DFT results

formula & symmetry & method & DOS near EF (about ±0.4 eV) [states/eV per atom] \\
\hline
tetragonal SrMg2InO & P4/mmm, no. 123 & LAK & 0.295 \\